Calculated properties

antipolar orthorhombic (Pbca) HfO2 co-doped with 3.12 cat.% Si and 3.12 cat.% Sn, stress-free, one quasi-random Hf30SiSnO64 cell / r2SCAN+rVV10 / mean Bader net atomic charge on silicon: 3.27 e / mean Bader net atomic charge on hafnium: 2.73 e / mean Bader net atomic charge on tin: 2.61 e / mean Bader net atomic charge on oxygen: -1.37 e
Al(N(CH3)2)2(Me-amd) adsorbed on Al-terminated Ni2Al3(10-11), Me-amd: N,N'-dimethylacetamidinate / rev-vdW-DF2 / ΔZPE_ads: 0.05 eV / ΔΦ_ads at an area of 1.93 nm² per adsorbate: -0.36 eV / highest harmonic vibrational frequency of the adsorbate: 3086 cm^-1
near-interface Al-O bond (regular, non-defective) in the Al2SiO5/GaN(0001) stack, 1.4 Å into the amorphous Al2SiO5 from interface 1, the Ga face, (0001), of GaN against Al2SiO5, total charge 0, reaction: among the atoms of Al-O + HF, a step that breaks O-H, O-Al, O-Al, Al-F, Al-O and Al-F and forms O-H, Al-O, Al-F and Al-O / RPBE (remark: one path at one site in one model; a more direct path may be much lower; an end point may not be fully relaxed; more than one step, with one saddle converged; not checked against measurements) / energy at the top of the minimum-energy path relative to the unreacted neutral site and isolated HF: 2.08 eV
monoclinic hafnium oxide, Zr at the Hf position adjacent to a native O interstitial (Zr_Hf–O_i), charge +1, spin 1/2, about C1 symmetry, nucleus: Hf with 8 O at 2.04 to 2.78 Å, 2.78 Å from the atom with the most spin / DFT-HSE06 (remark: this charge is never the stable one) / net spin within the atom's Voronoi cell: -0.003 electrons / p-projected spin magnetization within the atom's PAW sphere: 0.001 electrons / d-projected spin magnetization within the atom's PAW sphere: -0.005 electrons
amorphous In-Ga-Zn oxide (In:Ga:Zn = 1:1:2), Zn atom (bonded to 4 O; 3.06 Å from the defect) at interstitial H (charge -1; as H on metal; nearest metals Zn at 1.7 Å, In at 2.0 Å, In at 2.8 Å, Zn at 3.1 Å and Ga at 3.4 Å) / DFT-r2SCAN (remark: such values missed their lab check; a learned potential made the glass; usually not the lowest form at this charge) / electric quadrupole interaction constant C_Q(⁶⁷Zn): 31.1 MHz / quadrupolar asymmetry: 0.82
Ge–Sn oxidation by HO2⁻(aq) in GeSn modeled as the GeF3-SnH3 cluster, 3 further explicit waters, etchant at 1 mol/L, multistep oxidation / ωB97M-V/SMD//B3LYP-D4 (remark: this method missed its lab check) / reactant complex (RC) electronic energy relative to infinitely separated reactants: 5.4 kJ/mol / Eel(INT1, adduct) − Eel(separated reactants): -41.5 kJ/mol / Eel(INT2, adduct) − Eel(separated reactants): -87.7 kJ/mol / electronic energy of the germanium–oxygen bond cleavage transition state (TS3) referenced to the infinitely separated reactants: -82.5 kJ/mol / ΔE_elec of the adduct intermediate Int3 vs. separated reactants: -102.7 kJ/mol / electronic energy of the fourth transition state relative to the separated reactants (Sn-O forms, Ge-Sn breaks and Ge-O breaks): -49.8 kJ/mol
surface step CoCl2* + SiH3* → CoCl* + SiH3Cl* on the Co/Si-terminated (110) face of CoSi2 / harmonic transition-state theory on r2SCAN+rVV10//rev-vdW-DF2 (remark: the same calculation in rev-vdW-DF2 missed its lab check on barriers; further bonds break past the saddle) / log10 of the forward rate coefficient in s⁻¹ per surface site at 200 °C, for unit coverages of the reactants: 4.0 / log10 of the forward rate coefficient in s⁻¹ per surface site at 300 °C, for unit coverages of the reactants: 5.6 / log10 of the forward rate coefficient in s⁻¹ per surface site at 400 °C, for unit coverages of the reactants: 6.7 / common logarithm of the rate constant of the back reaction in s⁻¹ per site, at 300 °C and unit coverages: 5.3
adsorbed cyclo-CH2CH2CH2CH2CHCH on the (100) surface of iridium / detailed balance with unit sticking on r2SCAN+rVV10//rev-vdW-DF2 (remark: the same calculation in rev-vdW-DF2 missed its lab check on binding energies) / log10 of the desorption rate constant in s⁻¹ at 200 °C: -5.0 / log10 of the desorption rate constant in s⁻¹ at 300 °C: -1.0 / log10 of the desorption rate constant in s⁻¹ at 400 °C: 1.7
cyclo[CCHCHCHCH] adsorbed on Si/Ti-terminated C54-TiSi2(131) (axes a < b < c) / r2SCAN+rVV10//rev-vdW-DF2 (remark: the same calculation in rev-vdW-DF2 missed its lab check) / formation energy with CH4(g) and H2(g) as reference states: 4.93 eV
product complex of the gas-phase ligand exchange Al(CH3CH(CH3)O)(CH3)2 + Ga(CH3)3 → Al(CH3)3 + Ga(CH3CH(CH3)O)(CH3)2, singlet / PW6B95-D3(BJ)//ωB97X-D3(BJ) (remark: not checked against measurements) / enthalpy relative to the separated reactants at 298 K: -107.7 kJ/mol
tantalum (Ta) [Im-3m], Si_Ta at the 71° mixed 1/2⟨111⟩ dislocation, Burgers vector 1/2⟨111⟩, line along ⟨111⟩, glide plane (110), one defect per 8.5 Å of line / r2SCAN on PBEsol geometries (remark: this method missed its lab check) / binding energy to the dislocation (positive = attractive): 1.22 eV
hydroxylated hexagonal La2O3(0001) (10.0 OH/nm²), surface O atom (bonded to 3 La, and to Mo of the adsorbate; 0.8 Å below the adsorbate-free surface's top heavy atom) beside intact adsorbed MoO2Cl2, coverage 0.83 per nm² / PBEsol ΔSCF on r2SCAN+rVV10 geometries (remark: its lab check passed, but had no case like this; one of several forms of this termination; the surface is metastable, as it has a lower form; partly dissociated, with a bond stretched by over 18%; the substrate's O line converged slowly; a bond of the surface opens; a little less sure, as it converged slowly) / O 1s chemical shift referenced to the substrate's own O 1s line: 1.66 eV
TiAl3 [I4/mmm], Sb migration by the vacancy mechanism, on Al's site, paired with a vacancy of Al / optB86b-vdW on r2SCAN geometries (remark: not checked against measurements) / solute–vacancy binding energy (positive = attractive): 0.38 eV
Si0.5Ge0.5(100)-(2×1), with one Cl on each dimer atom, etch step (*Si)GeCl3 → *SiCl + GeCl2(g) (GeCl2 leaving; once the site has reacted with 2 HCl), at the Ge that starts bonded to Cl at 2.15, Cl at 2.15, Cl at 2.15 and Si at 2.43 Å, whose 2.15 Å bond breaks, whose 2.43 Å bond breaks, 1.22 nm² cell / HSE06-D3(BJ)//r2SCAN+rVV10 with a ωB97M-V cluster correction (remark: not checked against measurements; includes the strain of a crowded layer; may include the relief of strain in an etched pit; one random arrangement of the alloy) / ΔE to the adsorbed products, before desorption: -0.32 eV
ZnO [P63mc], interstitial H at the threading screw (c-type) dislocation, Burgers vector [0001], line along [0001], lowest core structure found, one defect per 10.4 Å of line / dielectric-dependent r2SCAN hybrid on r2SCAN geometries (remark: the same calculation in r2SCAN missed its lab check in Si) / dislocation binding energy of the defect with charge +1, positive if attractive: 1.58 eV
Ge at the coincidence interface of Cu(111) with two sheets of graphene, one solute atom per 0.66 nm², matched at 12:13 surface cells, rotated by 16.1°, graphene strained by -1.5% and -1.5% / r2SCAN+rVV10 (remark: not checked against measurements; an idealized interface, with no sites tried inside the graphene) / ΔE_seg (free surface) for a solute moving from a bulk Cu substitutional site onto the Cu fracture surface, negative if bound: -0.85 eV